DFT results

Compound  Symmetry  Case  Functional  Remark  Result
ScNbGe  I4/mmm, No. 139  (001)-oriented surface  r²SCAN  on (001), next to Ge and Sc  r2SCAN E_act for surface dissociation of H₂ (gas-phase initial state) 0.645 eV; activation barrier Ea for H₂(ads) dissociation calculated with the r2SCAN functional 0.83 eV; energy of the H₂ dissociation transition state with the r2SCAN functional 0.65 eV
AgAu₅  C2/m, No. 12  (001)-oriented surface  r²SCAN  on the AgAu2 side of (001), next to Au  r2SCAN E_act for surface dissociation of H₂ (gas-phase initial state) 0.87 eV; energy of the H₂ dissociation transition state with the r2SCAN functional 0.87 eV
Y₂Ir₃Ge₅  Ibam, No. 72  (101)-oriented surface  the study of a molecule's splitting in DFT (r²SCAN, on a path from the gas that only a learned potential relaxed)  on (101)  r2SCAN E_act for surface dissociation of H₂ (gas-phase initial state) 0 eV
Y₃P₂S  Immm, No. 71  (103)-oriented surface  r²SCAN  on (103), next to P and Y  r2SCAN E_act for surface dissociation of H₂ (gas-phase initial state) 1.543 eV; activation barrier Ea for H₂(ads) dissociation calculated with the r2SCAN functional 1.72 eV; energy of the H₂ dissociation transition state with the r2SCAN functional 1.54 eV; DFT-r2SCAN energy of side-by-side H₂ dissociation products 1.36 eV
Mg8Tl  C2/m  (001) surface  r²SCAN  on (001), next to Mg  r2SCAN E_act for surface dissociation of H₂ (gas-phase initial state) 0.903 eV; energy of the H₂ dissociation transition state with the r2SCAN functional 0.90 eV; DFT-r2SCAN energy of side-by-side H₂ dissociation products -0.23 eV
Y₃InN₂  P6₃/mmc, No. 194  (101̄0)-oriented surface  the study of a molecule's splitting in DFT (r²SCAN, on a path from the gas that only a learned potential relaxed)  on (10−10)  r2SCAN E_act for surface dissociation of H₂ (gas-phase initial state) 0 eV
LaMn₂PN  Cmcm, No. 63  (010)-oriented surface  r²SCAN  on the Mn side of (010), next to Mn  r2SCAN E_act for surface dissociation of H₂ (gas-phase initial state) 0.205 eV; energy of the H₂ dissociation transition state with the r2SCAN functional 0.21 eV; DFT-r2SCAN energy of side-by-side H₂ dissociation products 0.03 eV
Ti3CSb  Imma  (101) surface  r²SCAN  on the Ti3C2 side of (101), with the saddle 0.40 eV below the gas  r2SCAN E_act for surface dissociation of H₂ (gas-phase initial state) 0 eV
Mg₆Ge₂Si  Immm, No. 71  (110)-oriented surface  r²SCAN  on (110), next to Mg and Si  r2SCAN E_act for surface dissociation of H₂ (gas-phase initial state) 0.914 eV; DFT-r2SCAN energy of side-by-side H₂ dissociation products 0.75 eV; energy of the H₂ dissociation transition state with the r2SCAN functional 0.91 eV
La₉Al₃N₂  P3̄m1, No. 164  (0001)-oriented surface  the study of a molecule's splitting in DFT (r²SCAN, on a path from the gas that only a learned potential relaxed)  on (0001)  r2SCAN E_act for surface dissociation of H₂ (gas-phase initial state) 0 eV
Cu₂CoO₅  C2/c, No. 15  (101̄)-oriented surface  r²SCAN  on (10−1), nearest to O  r2SCAN E_act for surface dissociation of H₂ (gas-phase initial state) 0.347 eV; energy of the H₂ dissociation transition state with the r2SCAN functional 0.35 eV
Co₂PdSe₄  Fd3̄m, No. 227  (100)-oriented surface  r²SCAN  on the CoSe2 side of (100), next to Co and Se  r2SCAN E_act for surface dissociation of H₂ (gas-phase initial state) 0.747 eV; activation barrier Ea for H₂(ads) dissociation calculated with the r2SCAN functional 1.04 eV; energy of the H₂ dissociation transition state with the r2SCAN functional 0.75 eV; DFT-r2SCAN energy of side-by-side H₂ dissociation products 0.35 eV
AgZn₂InTe₄  I4̄2m, No. 121  (001)-oriented surface  r²SCAN  on (001), nearest to Te and Zn  r2SCAN E_act for surface dissociation of H₂ (gas-phase initial state) 1.289 eV; DFT-r2SCAN energy of side-by-side H₂ dissociation products 0.95 eV; energy of the H₂ dissociation transition state with the r2SCAN functional 1.29 eV
InWO₄  P3̄m1, No. 164  (0001)-oriented surface  r²SCAN  on (0001), next to O and W  r2SCAN E_act for surface dissociation of H₂ (gas-phase initial state) 1.502 eV; activation barrier Ea for H₂(ads) dissociation calculated with the r2SCAN functional 1.56 eV; energy of the H₂ dissociation transition state with the r2SCAN functional 1.50 eV; DFT-r2SCAN energy of side-by-side H₂ dissociation products 0.48 eV
HgAu₂GeTe₂Se₂  C2, No. 5  (001)-oriented surface  r²SCAN  on (001), next to Hg and Te  r2SCAN E_act for surface dissociation of H₂ (gas-phase initial state) 0.601 eV; energy of the H₂ dissociation transition state with the r2SCAN functional 0.60 eV
stannite-type Cu₂MgSnS₄  -  (001)-oriented surface  r²SCAN  on (001), next to Cu and S  r2SCAN E_act for surface dissociation of H₂ (gas-phase initial state) 1.598 eV; DFT-r2SCAN energy of side-by-side H₂ dissociation products 1.57 eV; energy of the H₂ dissociation transition state with the r2SCAN functional 1.60 eV